Calculated properties

1. Zr2MnSi2 (C2/m): MACE-MPA-0 (machine-learned potential) shear modulus (Hill average) 82.69 GPa, Young's modulus (Hill average) 205.0 GPa, Poisson's ratio (Hill average) 0.240, longitudinal speed of sound in a polycrystal 6.395 km/s, transverse speed of sound in a polycrystal 3.741 km/s, elastic Debye temperature 485.1 K
2. Mn₄TiV₃ (C2/m, No. 12): PET-OMat-S (machine-learned potential) shear modulus (Hill average) 95.91 GPa, Young's modulus (Hill average) 249.1 GPa, highest zone-centre vibration of the computed cell 332.4 cm⁻¹, energy relative to the Pmmm order -0.068 meV/atom, Poisson's ratio (Hill average) 0.299, longitudinal speed of sound in a polycrystal 6.829 km/s
3. IrRh₆Zn (P4/mmm, No. 123): PET-OMAD-S (machine-learned potential) shear modulus (Hill average) 148.6 GPa, Young's modulus (Hill average) 373.1 GPa, elastic constant C11 422.5 GPa, elastic constant C12 177.4 GPa, elastic constant C13 176.6 GPa, elastic constant C33 388.8 GPa
4. BiCeORu (P4/nmm, No. 129): MACE-MPA-0 (machine-learned potential) shear modulus (Hill average) 46.46 GPa, Young's modulus (Hill average) 120.7 GPa, elastic constant C11 156.0 GPa, elastic constant C12 86.73 GPa, elastic constant C13 78.71 GPa, elastic constant C33 114.8 GPa
5. AuMn₄Ta (F4̄3m, No. 216): HSE06 (remark: doubtful) shear modulus (Hill average) 57.95 GPa, Young's modulus (Hill average) 144.2 GPa, elastic constant C11 155.7 GPa, elastic constant C12 63.21 GPa, elastic constant C44 67.38 GPa, Poisson's ratio (Hill average) 0.244
6. Cu2Sn3Pb (Pn-3m): PET-OMat-S (machine-learned potential) shear modulus (Hill average) 15.45 GPa, Young's modulus (Hill average) 42.61 GPa, elastic constant C11 96.98 GPa, elastic constant C12 39.74 GPa, elastic constant C44 9.96 GPa, Poisson's ratio (Hill average) 0.379
7. URuIn5 (P4/mmm): MACE-MPA-0 (machine-learned potential) (remark: not the ground state) shear modulus (Hill average) 46.20 GPa, Young's modulus (Hill average) 117.2 GPa, elastic constant C11 143.2 GPa, elastic constant C12 35.53 GPa, elastic constant C13 68.59 GPa, elastic constant C33 131.1 GPa
8. BrPoSb (P3m1, No. 156): rev-vdW-DF2 shear modulus (Hill average) 15.01 GPa, Young's modulus (Hill average) 37.98 GPa, elastic constant C11 56.13 GPa, elastic constant C12 15.74 GPa, elastic constant C13 17.49 GPa
9. CdSe₄Zn₃ (I4̄2m, No. 121): PBEsol shear modulus (Hill average) 24.46 GPa, Young's modulus (Hill average) 64.82 GPa, elastic constant C11 82.07 GPa, elastic constant C12 51.87 GPa, elastic constant C13 51.77 GPa
10. As₂CdLaLi (P3m1, No. 156): r2SCAN shear modulus (Hill average) 38.36 GPa, Young's modulus (Hill average) 94.92 GPa, elastic constant C11 113.0 GPa, elastic constant C12 31.09 GPa, elastic constant C13 36.47 GPa
11. Mg2NaAlTe4 (I-42m): MACE-MPA-0 (machine-learned potential) shear modulus (Hill average) 9.73 GPa, Young's modulus (Hill average) 26.11 GPa, elastic constant C11 46.87 GPa, elastic constant C12 22.48 GPa, elastic constant C13 23.65 GPa, elastic constant C33 26.99 GPa
12. AgAs₂K₄Rb (R3̄m, No. 166): MACE-MPA-0 (machine-learned potential) shear modulus (Hill average) 6.83 GPa, Young's modulus (Hill average) 17.94 GPa, elastic constant C11 30.12 GPa, elastic constant C12 13.00 GPa, elastic constant C13 6.26 GPa, elastic constant C33 32.58 GPa
13. YScZnIn (P-43m): PET-MAD-S 1.6 (machine-learned potential) shear modulus (Hill average) 29.34 GPa, Young's modulus (Hill average) 76.53 GPa, highest zone-centre vibration of the computed cell 216.6 cm⁻¹, energy relative to the F-43m order -12.68 meV/atom, Poisson's ratio (Hill average) 0.304, longitudinal speed of sound in a polycrystal 4.242 km/s
14. MgNa2SnSe4 (I-4): PET-OMat-S (machine-learned potential) (remark: doubtful: it relaxed to a cell whose proportions differ from the given one's by over 8%) shear modulus (Hill average) 8.37 GPa, Young's modulus (Hill average) 22.54 GPa, elastic constant C11 42.55 GPa, elastic constant C12 21.68 GPa, elastic constant C13 21.93 GPa, elastic constant C33 22.44 GPa
15. AgBaCuSb₂ (P4/nmm, No. 129): PET-MAD-S 1.6 (machine-learned potential) shear modulus (Hill average) 27.91 GPa, Young's modulus (Hill average) 72.19 GPa, elastic constant C11 90.17 GPa, elastic constant C12 44.51 GPa, elastic constant C13 42.77 GPa, elastic constant C33 84.07 GPa
16. Ga₆O₁₂SSr₄ (I4̄3m, No. 217): SevenNet-l3i5 (machine-learned potential) shear modulus (Hill average) 22.32 GPa, Young's modulus (Hill average) 61.09 GPa, elastic constant C11 99.22 GPa, elastic constant C12 66.56 GPa, elastic constant C44 27.51 GPa, Poisson's ratio (Hill average) 0.368
17. As₂BaCaCu₂ (P3̄m1, No. 164): PET-OMAD-S (machine-learned potential) shear modulus (Hill average) 40.11 GPa, Young's modulus (Hill average) 98.63 GPa, elastic constant C11 138.8 GPa, elastic constant C12 36.92 GPa, elastic constant C13 34.23 GPa, elastic constant C33 78.67 GPa
18. Ti₅W (P6/mmm, No. 191): EAM (force field) shear modulus (Hill average) 45.43 GPa, Young's modulus (Hill average) 122.4 GPa, elastic constant C11 231.8 GPa, elastic constant C12 117.7 GPa, elastic constant C13 65.02 GPa, elastic constant C33 244.6 GPa
19. As₃B₅InP₃ (Cm, No. 8): SevenNet-0 (machine-learned potential) shear modulus (Hill average) 34.49 GPa, Young's modulus (Hill average) 94.21 GPa, Poisson's ratio (Hill average) 0.366, Vickers hardness (empirical estimate) 5.208 GPa, longitudinal speed of sound in a polycrystal 5.920 km/s, transverse speed of sound in a polycrystal 2.723 km/s
20. C₄TaWZr₂ (R3̄m, No. 166): PET-MAD-S 1.6 (machine-learned potential) shear modulus (Hill average) 151.5 GPa, Young's modulus (Hill average) 377.1 GPa, elastic constant C11 437.3 GPa, elastic constant C12 140.4 GPa, elastic constant C13 160.9 GPa, elastic constant C33 412.7 GPa
21. Al₅Sb₃Se₃ (Pmm2, No. 25): SevenNet-l3i5 (machine-learned potential) shear modulus (Hill average) 14.61 GPa, Young's modulus (Hill average) 38.06 GPa, Poisson's ratio (Hill average) 0.303, longitudinal speed of sound in a polycrystal 3.696 km/s, transverse speed of sound in a polycrystal 1.966 km/s, elastic Debye temperature 211.8 K
22. Ag₂Mn₃Ru (Pm, No. 6): PET-OMat-S (machine-learned potential) (remark: doubtful) shear modulus (Hill average) 32.57 GPa, Young's modulus (Hill average) 88.35 GPa, Poisson's ratio (Hill average) 0.356, longitudinal speed of sound in a polycrystal 4.115 km/s, transverse speed of sound in a polycrystal 1.944 km/s, elastic Debye temperature 261.4 K
23. CoGe₂Zr (P4/nmm, No. 129): SevenNet-0 (machine-learned potential) shear modulus (Hill average) 41.34 GPa, Young's modulus (Hill average) 109.0 GPa, elastic constant C11 144.9 GPa, elastic constant C12 101.7 GPa, elastic constant C13 67.67 GPa, elastic constant C33 142.7 GPa
24. Rb3NiH6 (Fm-3m): PET-OMat-S (machine-learned potential) shear modulus (Hill average) 12.69 GPa, Young's modulus (Hill average) 30.93 GPa, elastic constant C11 38.98 GPa, elastic constant C12 8.01 GPa, elastic constant C44 11.11 GPa, Poisson's ratio (Hill average) 0.219
25. CsKLiSb (P2₁/m, No. 11): r2SCAN shear modulus (Hill average) 7.07 GPa, Young's modulus (Hill average) 18.15 GPa, Poisson's ratio (Hill average) 0.283, longitudinal speed of sound in a polycrystal 2.692 km/s, transverse speed of sound in a polycrystal 1.481 km/s
26. Fe5Co3 (I4/mmm): EAM (force field) shear modulus (Hill average) 71.81 GPa, Young's modulus (Hill average) 190.6 GPa, elastic constant C11 320.6 GPa, elastic constant C12 67.60 GPa, elastic constant C13 163.2 GPa, elastic constant C33 222.3 GPa
27. CrIr₆Ti (P6̄m2, No. 187): SevenNet-0 (machine-learned potential) shear modulus (Hill average) 65.90 GPa, Young's modulus (Hill average) 183.5 GPa, elastic constant C11 367.7 GPa, elastic constant C12 240.3 GPa, elastic constant C13 231.3 GPa, elastic constant C33 424.4 GPa
28. WPt7 (Fm-3m): PET-OMat-S (machine-learned potential) shear modulus (Hill average) 71.04 GPa, Young's modulus (Hill average) 194.7 GPa, elastic constant C11 313.7 GPa, elastic constant C12 218.8 GPa, elastic constant C44 93.11 GPa, Poisson's ratio (Hill average) 0.370
29. BeFeSi (I4mm, No. 107): PBEsol shear modulus (Hill average) 177.5 GPa, Young's modulus (Hill average) 416.7 GPa, elastic constant C11 376.4 GPa, elastic constant C12 126.7 GPa, elastic constant C13 113.5 GPa
30. In₃ScTi₂ (Cmmm, No. 65): PET-MAD-S 1.6 (machine-learned potential) shear modulus (Hill average) 41.30 GPa, Young's modulus (Hill average) 105.3 GPa, Poisson's ratio (Hill average) 0.275, longitudinal speed of sound in a polycrystal 4.457 km/s, transverse speed of sound in a polycrystal 2.484 km/s, elastic Debye temperature 303.1 K
31. Zr3NbC2N2 (R-3m): PET-MAD-S 1.6 (machine-learned potential) shear modulus (Hill average) 156.7 GPa, Young's modulus (Hill average) 383.3 GPa, elastic constant C11 431.9 GPa, elastic constant C12 114.7 GPa, elastic constant C13 143.6 GPa, elastic constant C33 406.7 GPa
32. BiBr₆Cs₂Na (Fm3̄m, No. 225): r2SCAN shear modulus (Hill average) 9.41 GPa, Young's modulus (Hill average) 23.94 GPa, elastic constant C11 36.74 GPa, elastic constant C12 7.90 GPa, elastic constant C44 7.02 GPa